First-principles data

orthorhombic Zr4Ag3AuZn4 (space group Imm2)
functional: SevenNet-0 (machine-learned potential)
formation energy from the elements: -0.2 eV per atom